First-principles data

- MnZrSe3 in R3c: r2SCAN+rVV10 mass density 5.44 g/cm³, energy above the convex hull of competing phases 84 meV/atom, crystal binding energy relative to isolated atoms 4.74 eV/atom
- Fe₅Co₂Al₇ in C2/m: DFT (r2SCAN) mass density 5.64 g/cm³, energy above the convex hull of competing phases 65 meV/atom, crystal binding energy relative to isolated atoms 4.40 eV/atom, density of states at the Fermi level 0.46 per eV per atom
- CaVN₂ in P4/nmm: DFT (r2SCAN) mass density 3.85 g/cm³, energy above the convex hull of competing phases 98 meV/atom
- MgHfAl in Pmmn: DFT (r2SCAN) mass density 6.54 g/cm³, energy above the convex hull of competing phases 144 meV/atom, crystal binding energy relative to isolated atoms 4.06 eV/atom, density of states at the Fermi level 0.45 per eV per atom
- ZrFe4Al8 in I4/mmm: DFT (r2SCAN) mass density 4.81 g/cm³, energy above the convex hull of competing phases -30 meV/atom, crystal binding energy relative to isolated atoms 4.46 eV/atom, density of states at the Fermi level 0.42 per eV per atom
- SrPrInSnO₆ in Pc: DFT (r2SCAN) mass density 6.81 g/cm³, energy above the convex hull of competing phases -3 meV/atom
- RhVS₄ in Pnma: r2SCAN+rVV10 mass density 4.70 g/cm³, energy above the convex hull of competing phases 60 meV/atom, crystal binding energy relative to isolated atoms 4.62 eV/atom, density of states at the Fermi level 0.11 per eV per atom
- Cr3SiTe4 in P6/mmm, no spin: DFT (r2SCAN) mass density 5.41 g/cm³, crystal binding energy relative to isolated atoms 2.70 eV/atom, density of states at the Fermi level 1.40 per eV per atom